Relaxed structures from a DFT study of Co substituting for Ru at the coincidence interface of RuAl(110) with Ti-terminated TiN(111)

They can include metastable forms and reference structures, such as a clean host or a free molecule. Learned potentials proposed many of the starting structures, and made any amorphous part.

A periodic cell (Al78CoN63Ru77Ti84, net moment 0.3 μB), relaxed in r2SCAN with the first 68 atoms held:
303
Lattice="-2.9827 8.4365 0 -17.8964 -4.2182 0 0.049 0.2962 22.4024" pbc="T T T"
N -12.57 -0.913 18.349
N -15.535 -0.338 18.343
N -14.607 4.693 18.337
N -14.542 -3.151 18.364
N -17.485 -2.55 18.403
N -9.612 -1.518 18.416
N -18.515 0.248 18.357
N -7.617 0.705 18.439
N -10.617 1.309 18.4
N -13.598 1.882 18.378
N -16.556 2.457 18.387
N -19.497 3.048 18.406
N -8.658 3.514 18.415
N -11.647 4.104 18.364
N -3.623 5.074 18.389
N -6.622 5.694 18.447
N -4.571 7.875 18.431
N -4.587 0.071 18.464
N -2.596 2.283 18.455
N -5.631 2.909 18.454
N -9.627 6.313 18.472
Ti -12.896 -2.577 19.523
Ti -15.791 -1.997 19.533
Ti -11.995 2.434 19.497
Ti -0.883 2.808 19.515
Ti -14.958 3.036 19.514
Ti -12.997 5.222 19.54
Ti -4.922 6.165 19.546
Ti -7.98 -0.923 19.558
Ti -10.929 -0.317 19.562
Ti -13.887 0.222 19.587
Ti -2.849 0.608 19.623
Ti -16.855 0.752 19.596
Ti -5.904 1.201 19.615
Ti -8.972 1.828 19.593
Ti -3.946 3.429 19.582
Ti -17.883 3.623 19.553
Ti -7.011 4.033 19.61
Ti -10.038 4.619 19.611
Ti -1.94 5.539 19.564
Ti -7.95 6.827 19.589
Ti -2.895 8.449 19.572
Ru -15.34 4.634 21.64
Ru -18.453 4.808 21.649
Ru -12.335 0.42 21.672
Ru -9.36 0.365 21.673
Ru -15.378 0.53 21.69
Ru -18.414 0.641 21.697
Ru -0.652 0.641 21.748
Ru -12.19 4.625 21.726
Ru -3.452 4.836 21.716
Ru -6.486 0.363 21.788
Ru -9.165 4.659 21.817
Ru -6.302 4.822 21.774
Al -10.859 -1.746 21.929
Al -13.932 -1.593 21.899
Al -17.003 -1.483 21.92
Ru -3.638 0.549 21.852
Al -13.752 2.548 21.922
Al -10.732 2.527 21.921
Al -16.845 2.63 21.941
Al -7.798 2.546 21.99
Al -4.996 2.647 22.024
Al -2.088 2.718 21.974
Al -19.919 2.755 21.967
Al -10.791 6.669 22.092
Al -4.99 6.977 22.1
Al -7.888 6.814 22.215
Al -16.952 -3.952 1.535
Ru -15.445 -1.88 1.535
Ru -12.422 -1.934 1.528
Al -16.934 0.246 1.507
Al -13.906 0.188 1.493
Al -10.906 0.157 1.511
Ru -15.397 2.309 1.542
Al -16.915 4.436 1.489
Al -13.886 4.381 1.507
Al -2.03 4.485 1.544
Ru -9.428 -1.962 1.602
Ru -18.442 -1.84 1.588
Al -7.957 0.175 1.603
Al -2.044 0.269 1.625
Ru -12.384 2.273 1.555
Ru -9.414 2.279 1.601
Ru -6.463 2.313 1.647
Ru -18.424 2.363 1.562
Ru -3.51 2.356 1.634
Al -10.886 4.366 1.601
Al -4.967 4.454 1.624
Ru -3.507 6.601 1.639
Al -5.016 0.22 1.678
Al -7.903 4.406 1.665
Ru -9.441 6.494 1.736
Ru -6.46 6.567 1.741
Al -13.918 -1.903 3.648
Ru -18.417 0.225 3.646
Ru -15.419 0.208 3.606
Ru -12.416 0.196 3.615
Ru -18.399 4.44 3.636
Ru -15.41 4.419 3.621
Al -16.916 -1.89 3.681
Al -10.933 -1.914 3.687
Ru -9.442 0.193 3.677
Ru -6.476 0.206 3.747
Ru -0.507 0.232 3.696
Al -19.891 2.337 3.724
Al -16.912 2.322 3.662
Al -13.913 2.307 3.659
Al -10.923 2.306 3.707
Al -2.007 2.332 3.743
Ru -12.427 4.407 3.673
Ru -9.442 4.415 3.737
Ru -3.486 4.447 3.711
Ru -3.492 0.225 3.755
Al -7.956 2.314 3.766
Al -4.98 2.327 3.781
Ru -6.456 4.434 3.755
Al -10.955 6.525 3.783
Al -7.958 6.54 3.84
Al -4.963 6.552 3.811
Al -16.916 0.198 5.704
Al -13.921 0.209 5.675
Al -10.926 0.219 5.733
Al -16.896 4.422 5.739
Ru -18.389 -1.919 5.821
Ru -15.403 -1.912 5.762
Ru -12.417 -1.896 5.771
Al -7.97 0.225 5.829
Al -1.98 0.203 5.837
Ru -18.392 2.303 5.805
Ru -15.42 2.316 5.763
Ru -12.439 2.345 5.79
Al -19.87 4.417 5.776
Al -13.92 4.433 5.757
Al -10.967 4.442 5.817
Al -1.988 4.413 5.793
Ru -9.456 -1.902 5.858
Al -4.979 0.216 5.868
Ru -9.463 2.344 5.854
Ru -6.473 2.331 5.895
Ru -3.48 2.31 5.881
Al -7.974 4.442 5.858
Al -4.969 4.427 5.855
Ru -6.462 6.541 5.907
Ru -3.463 6.524 5.869
Ru -9.47 6.553 5.901
Al -13.872 -1.91 7.838
Ru -15.417 0.179 7.771
Ru -12.437 0.259 7.776
Al -13.967 2.346 7.843
Al -16.849 -1.959 7.892
Al -10.928 -1.873 7.912
Ru -18.369 0.149 7.876
Ru -0.453 0.154 7.929
Ru -9.474 0.272 7.913
Al -16.906 2.298 7.89
Al -11.016 2.402 7.917
Ru -18.359 4.394 7.884
Ru -15.378 4.437 7.871
Co -12.474 4.468 7.895
Ru -6.481 0.249 7.984
Ru -3.455 0.193 7.981
Al -19.847 2.266 7.97
Al -4.969 2.316 8.024
Al -1.945 2.265 7.981
Al -8.003 2.374 8.008
Ru -6.494 4.443 7.972
Ru -3.458 4.388 7.953
Ru -9.537 4.48 7.96
Al -4.949 6.505 8.006
Al -10.99 6.585 7.999
Al -7.981 6.562 8.018
Al -13.935 0.235 9.696
Al -16.833 0.069 9.817
Al -11.046 0.386 9.821
Al -19.74 4.329 9.942
Al -1.912 4.293 9.947
Al -16.821 4.399 9.888
Al -14.007 4.512 9.907
Al -1.848 0.095 9.996
Al -4.926 0.203 10.016
Al -7.991 0.366 9.984
Al -4.992 4.42 9.971
Al -11.13 4.523 9.96
Al -8.09 4.501 9.985
Ru -15.202 -1.941 10.064
Ru -12.351 -1.755 10.121
Ru -15.517 2.225 10.134
Ru -12.66 2.416 10.067
Ru -18.196 -2.029 10.167
Ru -9.486 -1.746 10.231
Ru -18.374 2.211 10.198
Ru -9.652 2.428 10.183
Ru -3.418 6.405 10.217
Ru -6.46 6.518 10.223
Ru -9.508 6.624 10.235
Ru -3.384 2.241 10.266
Ru -6.499 2.418 10.273
Ti -12.954 -2.582 12.297
Ti -16.007 -1.989 12.29
Ti -7.926 -1.063 12.35
Ti -13.89 0.228 12.322
Ti -11.796 2.433 12.298
Ti -1.045 2.825 12.342
Ti -14.827 3.024 12.299
Ti -17.895 3.629 12.329
Ti -12.866 5.223 12.316
Ti -2.002 5.736 12.348
Ti -4.984 6.304 12.317
Ti -7.952 6.833 12.325
Ti -10.873 -0.461 12.354
Ti -3.064 0.615 12.38
Ti -16.918 0.892 12.366
Ti -5.958 1.197 12.391
Ti -8.84 1.834 12.373
Ti -3.954 3.431 12.361
Ti -6.881 4.02 12.397
Ti -9.846 4.622 12.405
Ti -3.06 8.466 12.399
N -14.269 -1.45 13.45
N -12.211 0.741 13.436
N -11.237 -2.087 13.472
N -17.267 -0.818 13.483
N -9.242 0.135 13.495
N -1.371 1.169 13.511
N -15.216 1.362 13.464
N -4.313 1.769 13.55
N -18.215 1.982 13.524
N -10.192 2.952 13.544
N -13.179 3.539 13.492
N -2.341 4.009 13.507
N -16.208 4.147 13.456
N -5.283 4.598 13.525
N -19.243 4.774 13.46
N -8.242 5.173 13.532
N -11.221 5.745 13.509
N -6.285 -0.47 13.563
N -7.231 2.363 13.575
N -3.324 6.807 13.557
N -6.304 7.392 13.57
Ti -14.588 -3.134 14.641
Ti -17.565 -2.52 14.686
Ti -9.574 -1.546 14.698
Ti -12.573 -0.931 14.671
Ti -15.573 -0.321 14.667
Ti -18.569 0.302 14.7
Ti -7.615 0.676 14.742
Ti -10.569 1.274 14.687
Ti -13.541 1.863 14.651
Ti -2.645 2.297 14.721
Ti -16.534 2.492 14.674
Ti -19.525 3.115 14.706
Ti -11.566 4.092 14.719
Ti -14.567 4.7 14.67
Ti -3.641 5.134 14.715
Ti -6.617 5.71 14.723
Ti -9.578 6.295 14.728
Ti -4.633 7.931 14.747
Ti -4.643 0.084 14.769
Ti -5.608 2.894 14.758
Ti -8.574 3.498 14.761
N -12.906 -2.606 15.906
N -15.884 -2.004 15.921
N -10.921 -0.391 15.932
N -13.902 0.207 15.907
N -16.881 0.807 15.926
N -11.912 2.413 15.931
N -14.894 3.013 15.913
N -17.874 3.625 15.93
N -12.909 5.234 15.934
N -7.934 -0.991 15.978
N -2.972 0.623 15.992
N -5.949 1.224 16.006
N -8.929 1.821 15.976
N -0.977 2.823 15.954
N -3.964 3.431 15.982
N -6.945 4.042 15.998
N -9.926 4.641 15.978
N -1.971 5.637 15.957
N -4.958 6.249 15.987
N -7.936 6.848 16.004
N -2.965 8.452 15.959
Ti -14.213 -1.466 17.143
Ti -13.266 3.557 17.148
Ti -11.241 -2.057 17.17
Ti -17.206 -0.875 17.167
Ti -6.282 -0.45 17.24
Ti -9.281 0.164 17.213
Ti -12.261 0.759 17.181
Ti -1.291 1.14 17.228
Ti -15.222 1.345 17.189
Ti -18.197 1.922 17.197
Ti -7.271 2.356 17.24
Ti -10.272 2.962 17.189
Ti -2.313 3.941 17.207
Ti -16.231 4.162 17.154
Ti -5.304 4.565 17.237
Ti -19.194 4.759 17.193
Ti -11.268 5.78 17.222
Ti -3.27 6.755 17.213
Ti -6.265 7.377 17.246
Ti -4.268 1.754 17.271
Ti -8.296 5.193 17.257

A periodic cell (Al78CoN63Ru77Ti84, net moment 0.1 μB), relaxed in r2SCAN with the first 68 atoms held:
303
Lattice="-2.9827 8.4365 0 -17.8964 -4.2182 0 0.049 0.2962 22.4024" pbc="T T T"
N -12.57 -0.913 18.349
N -15.535 -0.338 18.343
N -14.607 4.693 18.337
N -14.542 -3.151 18.364
N -17.485 -2.55 18.403
N -9.612 -1.518 18.416
N -18.515 0.248 18.357
N -7.617 0.705 18.439
N -10.617 1.309 18.4
N -13.598 1.882 18.378
N -16.556 2.457 18.387
N -19.497 3.048 18.406
N -8.658 3.514 18.415
N -11.647 4.104 18.364
N -3.623 5.074 18.389
N -6.622 5.694 18.447
N -4.571 7.875 18.431
N -4.587 0.071 18.464
N -2.596 2.283 18.455
N -5.631 2.909 18.454
N -9.627 6.313 18.472
Ti -12.896 -2.577 19.523
Ti -15.791 -1.997 19.533
Ti -11.995 2.434 19.497
Ti -0.883 2.808 19.515
Ti -14.958 3.036 19.514
Ti -12.997 5.222 19.54
Ti -4.922 6.165 19.546
Ti -7.98 -0.923 19.558
Ti -10.929 -0.317 19.562
Ti -13.887 0.222 19.587
Ti -2.849 0.608 19.623
Ti -16.855 0.752 19.596
Ti -5.904 1.201 19.615
Ti -8.972 1.828 19.593
Ti -3.946 3.429 19.582
Ti -17.883 3.623 19.553
Ti -7.011 4.033 19.61
Ti -10.038 4.619 19.611
Ti -1.94 5.539 19.564
Ti -7.95 6.827 19.589
Ti -2.895 8.449 19.572
Ru -15.34 4.634 21.64
Ru -18.453 4.808 21.649
Ru -12.335 0.42 21.672
Ru -9.36 0.365 21.673
Ru -15.378 0.53 21.69
Ru -18.414 0.641 21.697
Ru -0.652 0.641 21.748
Ru -12.19 4.625 21.726
Ru -3.452 4.836 21.716
Ru -6.486 0.363 21.788
Ru -9.165 4.659 21.817
Ru -6.302 4.822 21.774
Al -10.859 -1.746 21.929
Al -13.932 -1.593 21.899
Al -17.003 -1.483 21.92
Ru -3.638 0.549 21.852
Al -13.752 2.548 21.922
Al -10.732 2.527 21.921
Al -16.845 2.63 21.941
Al -7.798 2.546 21.99
Al -4.996 2.647 22.024
Al -2.088 2.718 21.974
Al -19.919 2.755 21.967
Al -10.791 6.669 22.092
Al -4.99 6.977 22.1
Al -7.888 6.814 22.215
Al -16.952 -3.952 1.535
Ru -15.446 -1.879 1.535
Ru -12.424 -1.936 1.526
Al -16.933 0.246 1.508
Al -13.909 0.188 1.494
Al -10.909 0.156 1.511
Ru -15.398 2.309 1.541
Al -16.915 4.435 1.492
Al -13.89 4.38 1.507
Al -2.03 4.484 1.544
Ru -9.43 -1.963 1.603
Ru -18.442 -1.841 1.589
Al -7.957 0.174 1.602
Al -2.044 0.269 1.626
Ru -12.385 2.271 1.557
Ru -9.415 2.279 1.601
Ru -6.463 2.312 1.646
Ru -18.424 2.362 1.562
Ru -3.51 2.355 1.634
Al -10.886 4.365 1.601
Al -4.967 4.453 1.623
Ru -3.507 6.6 1.64
Al -5.016 0.219 1.678
Al -7.903 4.406 1.665
Ru -9.441 6.493 1.736
Ru -6.46 6.566 1.741
Al -13.923 -1.904 3.648
Ru -18.417 0.223 3.645
Ru -15.421 0.209 3.61
Ru -12.42 0.193 3.618
Ru -18.401 4.437 3.636
Ru -15.413 4.418 3.628
Al -16.915 -1.891 3.683
Al -10.939 -1.914 3.685
Ru -9.443 0.194 3.674
Ru -6.476 0.204 3.747
Ru -0.506 0.231 3.697
Al -19.89 2.335 3.725
Al -16.913 2.321 3.662
Al -13.917 2.306 3.66
Al -10.929 2.305 3.709
Al -2.007 2.331 3.744
Ru -12.432 4.405 3.669
Ru -9.443 4.413 3.736
Ru -3.486 4.445 3.71
Ru -3.492 0.223 3.756
Al -7.954 2.313 3.764
Al -4.979 2.326 3.781
Ru -6.456 4.432 3.754
Al -10.957 6.524 3.781
Al -7.957 6.537 3.838
Al -4.963 6.551 3.81
Al -16.914 0.196 5.704
Al -13.928 0.207 5.678
Al -10.935 0.221 5.731
Al -16.894 4.419 5.744
Ru -18.388 -1.921 5.823
Ru -15.4 -1.917 5.767
Ru -12.427 -1.912 5.782
Ru -9.466 -1.885 5.838
Al -7.967 0.224 5.827
Al -1.978 0.201 5.839
Ru -18.39 2.301 5.805
Ru -15.427 2.33 5.777
Ru -12.452 2.335 5.785
Ru -9.459 2.341 5.848
Al -19.868 4.414 5.778
Al -13.943 4.433 5.763
Al -10.967 4.441 5.81
Al -1.988 4.411 5.791
Al -4.978 0.214 5.87
Ru -6.472 2.329 5.894
Ru -3.48 2.308 5.882
Al -7.971 4.44 5.857
Al -4.967 4.425 5.854
Ru -6.462 6.538 5.907
Ru -3.463 6.522 5.869
Ru -9.467 6.552 5.898
Al -13.867 -1.927 7.841
Ru -15.42 0.181 7.776
Ru -12.446 0.248 7.778
Al -16.846 -1.965 7.893
Al -10.957 -1.873 7.901
Ru -18.371 0.145 7.873
Ru -0.447 0.151 7.93
Ru -9.476 0.272 7.904
Al -16.903 2.298 7.885
Al -14 2.358 7.856
Al -11.009 2.384 7.914
Ru -18.329 4.391 7.881
Co -15.421 4.434 7.854
Ru -12.512 4.466 7.912
Ru -6.481 0.245 7.986
Ru -3.453 0.19 7.981
Al -19.845 2.265 7.968
Al -4.968 2.312 8.025
Al -1.944 2.261 7.981
Al -8 2.368 8.007
Ru -6.489 4.439 7.971
Ru -3.456 4.386 7.953
Ru -9.511 4.474 7.959
Al -4.947 6.502 8.005
Al -10.984 6.587 7.999
Al -7.979 6.559 8.02
Al -13.944 0.224 9.698
Al -16.84 0.061 9.816
Al -11.044 0.371 9.815
Al -19.735 4.326 9.936
Al -1.908 4.292 9.947
Al -16.807 4.403 9.861
Al -14.057 4.483 9.892
Al -1.847 0.09 9.996
Al -4.923 0.201 10.017
Al -8.002 0.352 9.982
Al -4.992 4.415 9.972
Al -11.114 4.511 9.986
Al -8.088 4.495 9.99
Ru -15.203 -1.948 10.062
Ru -12.359 -1.774 10.106
Ru -15.533 2.23 10.123
Ru -12.675 2.378 10.094
Ru -18.197 -2.035 10.167
Ru -9.5 -1.763 10.23
Ru -18.369 2.211 10.189
Ru -9.651 2.416 10.185
Ru -3.417 6.402 10.216
Ru -6.459 6.514 10.224
Ru -9.505 6.623 10.241
Ru -3.382 2.24 10.266
Ru -6.5 2.41 10.273
Ti -12.956 -2.583 12.296
Ti -16.005 -1.989 12.291
Ti -7.925 -1.066 12.35
Ti -13.889 0.231 12.323
Ti -11.8 2.438 12.302
Ti -1.044 2.824 12.343
Ti -14.824 3.021 12.3
Ti -17.891 3.629 12.322
Ti -12.87 5.228 12.309
Ti -2 5.735 12.348
Ti -4.982 6.303 12.317
Ti -7.95 6.832 12.326
Ti -10.874 -0.453 12.354
Ti -3.063 0.615 12.38
Ti -16.918 0.891 12.365
Ti -5.956 1.196 12.391
Ti -8.839 1.834 12.373
Ti -3.953 3.431 12.361
Ti -6.879 4.019 12.399
Ti -9.844 4.622 12.412
Ti -3.058 8.466 12.397
N -14.268 -1.449 13.448
N -12.211 0.742 13.44
N -11.24 -2.085 13.469
N -17.266 -0.818 13.483
N -9.242 0.136 13.495
N -1.369 1.169 13.511
N -15.216 1.362 13.464
N -4.311 1.769 13.55
N -18.214 1.983 13.521
N -10.19 2.953 13.547
N -13.181 3.542 13.493
N -2.339 4.009 13.507
N -16.206 4.147 13.453
N -5.281 4.597 13.526
N -19.242 4.773 13.457
N -8.24 5.173 13.534
N -11.222 5.746 13.509
N -6.285 -0.47 13.563
N -7.23 2.363 13.576
N -3.322 6.807 13.556
N -6.302 7.392 13.571
Ti -14.587 -3.135 14.64
Ti -17.564 -2.52 14.686
Ti -9.575 -1.545 14.696
Ti -12.573 -0.931 14.672
Ti -15.573 -0.321 14.667
Ti -18.568 0.302 14.7
Ti -7.614 0.676 14.741
Ti -10.569 1.276 14.689
Ti -13.541 1.863 14.654
Ti -2.644 2.297 14.721
Ti -16.534 2.493 14.672
Ti -19.524 3.115 14.704
Ti -11.567 4.094 14.72
Ti -14.567 4.701 14.668
Ti -3.64 5.134 14.715
Ti -6.616 5.71 14.724
Ti -9.577 6.296 14.73
Ti -4.632 7.931 14.747
Ti -4.642 0.084 14.769
Ti -5.606 2.893 14.759
Ti -8.572 3.499 14.764
N -12.906 -2.606 15.905
N -15.883 -2.004 15.92
N -10.921 -0.391 15.932
N -13.902 0.207 15.908
N -16.88 0.808 15.925
N -11.912 2.414 15.932
N -14.894 3.014 15.912
N -17.873 3.625 15.929
N -12.91 5.235 15.933
N -7.934 -0.99 15.978
N -2.971 0.623 15.992
N -5.949 1.224 16.006
N -8.928 1.82 15.977
N -0.976 2.823 15.954
N -3.964 3.431 15.982
N -6.943 4.042 15.998
N -9.926 4.641 15.979
N -1.97 5.638 15.956
N -4.957 6.249 15.987
N -7.936 6.849 16.004
N -2.964 8.451 15.959
Ti -14.213 -1.465 17.144
Ti -13.266 3.557 17.148
Ti -11.241 -2.057 17.17
Ti -17.206 -0.875 17.167
Ti -6.282 -0.45 17.24
Ti -9.281 0.164 17.213
Ti -12.261 0.759 17.182
Ti -1.291 1.14 17.227
Ti -15.222 1.345 17.189
Ti -18.197 1.922 17.197
Ti -7.271 2.356 17.24
Ti -10.273 2.962 17.189
Ti -2.313 3.941 17.207
Ti -16.231 4.162 17.154
Ti -5.304 4.565 17.237
Ti -19.193 4.759 17.192
Ti -11.269 5.78 17.222
Ti -3.269 6.755 17.213
Ti -6.265 7.377 17.246
Ti -4.267 1.754 17.271
Ti -8.296 5.193 17.257

A periodic cell (Al78CoN63Ru77Ti84, net moment 0.3 μB), relaxed in r2SCAN with the first 68 atoms held:
303
Lattice="-2.9827 8.4365 0 -17.8964 -4.2182 0 0.049 0.2962 22.4024" pbc="T T T"
N -12.57 -0.913 18.349
N -15.535 -0.338 18.343
N -14.607 4.693 18.337
N -14.542 -3.151 18.364
N -17.485 -2.55 18.403
N -9.612 -1.518 18.416
N -18.515 0.248 18.357
N -7.617 0.705 18.439
N -10.617 1.309 18.4
N -13.598 1.882 18.378
N -16.556 2.457 18.387
N -19.497 3.048 18.406
N -8.658 3.514 18.415
N -11.647 4.104 18.364
N -3.623 5.074 18.389
N -6.622 5.694 18.447
N -4.571 7.875 18.431
N -4.587 0.071 18.464
N -2.596 2.283 18.455
N -5.631 2.909 18.454
N -9.627 6.313 18.472
Ti -12.896 -2.577 19.523
Ti -15.791 -1.997 19.533
Ti -11.995 2.434 19.497
Ti -0.883 2.808 19.515
Ti -14.958 3.036 19.514
Ti -12.997 5.222 19.54
Ti -4.922 6.165 19.546
Ti -7.98 -0.923 19.558
Ti -10.929 -0.317 19.562
Ti -13.887 0.222 19.587
Ti -2.849 0.608 19.623
Ti -16.855 0.752 19.596
Ti -5.904 1.201 19.615
Ti -8.972 1.828 19.593
Ti -3.946 3.429 19.582
Ti -17.883 3.623 19.553
Ti -7.011 4.033 19.61
Ti -10.038 4.619 19.611
Ti -1.94 5.539 19.564
Ti -7.95 6.827 19.589
Ti -2.895 8.449 19.572
Ru -15.34 4.634 21.64
Ru -18.453 4.808 21.649
Ru -12.335 0.42 21.672
Ru -9.36 0.365 21.673
Ru -15.378 0.53 21.69
Ru -18.414 0.641 21.697
Ru -0.652 0.641 21.748
Ru -12.19 4.625 21.726
Ru -3.452 4.836 21.716
Ru -6.486 0.363 21.788
Ru -9.165 4.659 21.817
Ru -6.302 4.822 21.774
Al -10.859 -1.746 21.929
Al -13.932 -1.593 21.899
Al -17.003 -1.483 21.92
Ru -3.638 0.549 21.852
Al -13.752 2.548 21.922
Al -10.732 2.527 21.921
Al -16.845 2.63 21.941
Al -7.798 2.546 21.99
Al -4.996 2.647 22.024
Al -2.088 2.718 21.974
Al -19.919 2.755 21.967
Al -10.791 6.669 22.092
Al -4.99 6.977 22.1
Al -7.888 6.814 22.215
Al -16.955 -3.95 1.535
Ru -15.448 -1.878 1.535
Ru -12.424 -1.933 1.527
Al -16.936 0.248 1.507
Al -13.909 0.189 1.492
Al -10.907 0.158 1.51
Ru -15.398 2.31 1.542
Al -16.918 4.437 1.489
Al -13.889 4.382 1.505
Al -2.033 4.486 1.544
Ru -9.428 -1.96 1.603
Ru -18.444 -1.839 1.588
Al -7.956 0.177 1.603
Al -2.047 0.27 1.627
Ru -12.384 2.274 1.556
Ru -9.414 2.28 1.601
Ru -6.462 2.314 1.647
Ru -18.426 2.364 1.561
Ru -3.511 2.357 1.633
Al -10.884 4.367 1.599
Al -4.967 4.455 1.624
Ru -3.509 6.602 1.64
Al -5.014 0.221 1.68
Al -7.901 4.408 1.664
Ru -9.44 6.496 1.736
Ru -6.46 6.569 1.74
Al -13.924 -1.901 3.646
Ru -18.42 0.227 3.645
Ru -15.423 0.211 3.607
Ru -12.418 0.199 3.616
Ru -18.405 4.442 3.635
Ru -15.414 4.421 3.62
Al -16.923 -1.888 3.682
Al -10.936 -1.91 3.684
Ru -9.44 0.198 3.676
Ru -6.474 0.207 3.749
Ru -0.512 0.235 3.697
Al -19.897 2.339 3.726
Al -16.918 2.325 3.661
Al -13.917 2.31 3.659
Al -10.923 2.31 3.707
Al -2.012 2.334 3.744
Ru -12.429 4.409 3.666
Ru -9.44 4.418 3.734
Ru -3.487 4.447 3.711
Ru -3.493 0.228 3.761
Al -7.95 2.318 3.765
Al -4.978 2.329 3.783
Ru -6.455 4.436 3.753
Al -10.952 6.528 3.783
Al -7.953 6.542 3.84
Al -4.966 6.554 3.812
Al -16.923 0.198 5.704
Al -13.928 0.213 5.677
Al -10.928 0.229 5.735
Al -16.908 4.425 5.736
Ru -18.401 -1.919 5.826
Ru -15.41 -1.909 5.761
Ru -12.426 -1.889 5.766
Ru -9.459 -1.877 5.839
Al -7.961 0.231 5.832
Al -1.994 0.205 5.848
Ru -18.4 2.304 5.804
Ru -15.43 2.318 5.761
Ru -12.443 2.339 5.779
Ru -9.454 2.349 5.847
Al -19.881 4.419 5.776
Al -13.932 4.439 5.752
Al -10.958 4.449 5.805
Al -1.997 4.415 5.791
Al -4.969 0.219 5.879
Ru -6.465 2.332 5.899
Ru -3.482 2.296 5.899
Al -7.963 4.447 5.853
Al -4.968 4.43 5.853
Ru -3.473 6.529 5.872
Ru -9.459 6.561 5.902
Ru -6.462 6.562 5.924
Al -13.887 -1.903 7.835
Ru -15.427 0.185 7.774
Ru -12.442 0.26 7.779
Al -13.983 2.347 7.849
Al -16.862 -1.954 7.89
Al -10.943 -1.856 7.911
Ru -18.382 0.151 7.874
Ru -0.491 0.159 7.929
Ru -9.465 0.28 7.912
Al -16.921 2.3 7.891
Al -10.996 2.389 7.912
Ru -18.382 4.397 7.882
Ru -15.423 4.441 7.868
Ru -12.467 4.476 7.912
Co -3.456 0.19 7.968
Ru -6.447 0.253 7.988
Al -19.86 2.271 7.968
Al -4.954 2.311 8.023
Al -1.969 2.255 7.98
Al -7.99 2.374 8.006
Ru -3.462 4.388 7.953
Ru -9.496 4.485 7.953
Ru -6.485 4.452 7.969
Al -4.961 6.519 8.004
Al -10.972 6.601 8.002
Al -7.959 6.58 8.017
Al -13.947 0.236 9.698
Al -16.852 0.071 9.816
Al -11.039 0.383 9.821
Al -19.756 4.335 9.937
Al -1.924 4.298 9.946
Al -16.841 4.403 9.889
Al -14.035 4.505 9.922
Al -1.872 0.103 9.981
Al -4.892 0.21 9.992
Al -7.983 0.363 9.982
Al -4.995 4.428 9.969
Al -11.098 4.527 9.991
Al -8.08 4.507 9.987
Ru -15.216 -1.936 10.062
Ru -12.365 -1.749 10.127
Ru -15.536 2.226 10.141
Ru -12.669 2.392 10.096
Ru -18.214 -2.028 10.161
Ru -9.486 -1.747 10.241
Ru -18.389 2.216 10.198
Ru -3.389 2.239 10.239
Ru -9.64 2.428 10.185
Ru -3.431 6.414 10.212
Ru -6.456 6.539 10.203
Ru -9.488 6.64 10.235
Ru -6.486 2.419 10.267
Ti -12.952 -2.583 12.299
Ti -16.005 -1.989 12.291
Ti -7.926 -1.066 12.347
Ti -13.887 0.228 12.324
Ti -11.798 2.435 12.303
Ti -1.043 2.825 12.342
Ti -14.825 3.022 12.303
Ti -17.893 3.627 12.331
Ti -12.865 5.226 12.32
Ti -2 5.734 12.349
Ti -4.98 6.301 12.318
Ti -7.951 6.833 12.324
Ti -10.876 -0.46 12.355
Ti -3.062 0.61 12.379
Ti -16.915 0.892 12.367
Ti -5.956 1.19 12.381
Ti -8.839 1.829 12.372
Ti -3.953 3.431 12.354
Ti -6.879 4.015 12.397
Ti -9.841 4.62 12.415
Ti -3.059 8.465 12.397
N -14.268 -1.451 13.45
N -12.211 0.741 13.441
N -11.237 -2.087 13.475
N -17.266 -0.819 13.481
N -9.241 0.134 13.496
N -1.37 1.168 13.509
N -15.215 1.361 13.467
N -4.311 1.767 13.542
N -18.214 1.981 13.524
N -10.189 2.95 13.547
N -13.178 3.54 13.497
N -2.34 4.006 13.504
N -16.207 4.146 13.459
N -5.281 4.595 13.522
N -19.242 4.772 13.458
N -8.238 5.171 13.533
N -11.219 5.745 13.512
N -6.283 -0.472 13.561
N -7.229 2.359 13.571
N -3.323 6.806 13.555
N -6.301 7.39 13.568
Ti -14.588 -3.135 14.642
Ti -17.564 -2.522 14.685
Ti -9.572 -1.546 14.699
Ti -12.573 -0.932 14.673
Ti -15.573 -0.322 14.667
Ti -18.569 0.3 14.7
Ti -7.612 0.674 14.739
Ti -10.568 1.274 14.689
Ti -13.541 1.862 14.655
Ti -2.644 2.297 14.717
Ti -16.534 2.491 14.676
Ti -19.525 3.114 14.706
Ti -11.565 4.092 14.723
Ti -14.567 4.699 14.672
Ti -3.64 5.131 14.713
Ti -6.615 5.709 14.722
Ti -9.576 6.294 14.729
Ti -4.632 7.93 14.746
Ti -4.64 0.084 14.767
Ti -5.605 2.891 14.753
Ti -8.571 3.497 14.763
N -12.906 -2.606 15.907
N -15.884 -2.004 15.921
N -10.921 -0.392 15.933
N -13.902 0.206 15.909
N -16.881 0.806 15.926
N -11.911 2.413 15.933
N -14.894 3.013 15.914
N -17.874 3.625 15.931
N -12.909 5.234 15.935
N -7.933 -0.991 15.978
N -2.971 0.623 15.991
N -5.948 1.224 16.004
N -8.927 1.819 15.976
N -0.978 2.822 15.953
N -3.964 3.429 15.98
N -6.942 4.041 15.997
N -9.924 4.641 15.979
N -1.971 5.637 15.956
N -4.957 6.248 15.986
N -7.934 6.848 16.003
N -2.965 8.451 15.959
Ti -14.213 -1.466 17.144
Ti -13.265 3.557 17.148
Ti -11.24 -2.058 17.171
Ti -17.206 -0.876 17.167
Ti -6.281 -0.45 17.239
Ti -9.281 0.164 17.213
Ti -12.26 0.759 17.182
Ti -1.291 1.14 17.227
Ti -15.222 1.345 17.189
Ti -18.197 1.921 17.197
Ti -7.27 2.355 17.239
Ti -10.272 2.962 17.189
Ti -2.313 3.941 17.207
Ti -16.231 4.162 17.155
Ti -5.304 4.564 17.236
Ti -19.194 4.759 17.193
Ti -11.268 5.78 17.223
Ti -3.27 6.754 17.212
Ti -6.265 7.377 17.246
Ti -4.268 1.753 17.27
Ti -8.296 5.193 17.257
